Calculated properties

At the DFT-PBEsol level, tetragonal MgMoRh2 (space group P4/mmm) shows a D_calc of 9.326 g/cm3, an average nearest-neighbor distance of 2.681 angstrom, a unit-cell parameter a of 2.843 angstrom, a c of 7.184 angstrom and an average of the 12 shortest interatomic distances from the Rh site of 2.745 angstrom.